* the reaction PtF6(g) + 6 CH3CH2I(g) + 3 H2(g) → Pt(s) + 6 C2H4(g) + 6 HF(g) + 6 HI(g): ωB97M-V with measured sublimation enthalpies (remark: this method missed its lab check) ΔH_298K for the reaction -5.71 eV
* Co(CH₂CHCH₂)(CO)₃* → Co(CH₂CHCH)(CO)₃* + H* on Co/Si-terminated CoSi(100) with 2.6 preadsorbed N(CH₃)₂ per nm², cell cross-section 1.56 nm^2: rev-vdW-DF2 C-H separation at the saddle point for the dissociating bond 1.47 angstrom, ν‡ (magnitude of the imaginary frequency, fixed slab) 507 cm-1, transition-state net Bader charge of the adsorbate -0.83 e, E_ZPE(TS) − E_ZPE(IS) -0.13 eV
* reaction Zr(Cp)* → Zr(cyclo[CCHCHCHCH])* + H* on Al-terminated D023-ZrAl3(110): harmonic transition-state theory on r2SCAN+rVV10//rev-vdW-DF2 (remark: the same calculation in rev-vdW-DF2 missed its lab check on barriers) log10 kf(200 °C) in s⁻¹ -5.6, log10 kf(300 °C) in s⁻¹ -2.4, log10 kf(400 °C) in s⁻¹ -0.3, log10 of the reverse reaction rate per site in s⁻¹ at unit coverages and 300 °C 2.4
* the reaction Ir(CH2CHCHCH2)(Cp)* → Ir(cyclo[CCHCHCHCH])(CH2CHCHCH2)* + H* on Ir(211): harmonic transition-state theory on RPBE//rev-vdW-DF2 (remark: an adsorbate's ring lies on the surface, and has nearly left its metal) log10 of the reverse reaction rate per site in s⁻¹ at unit coverages and 300 °C -7.7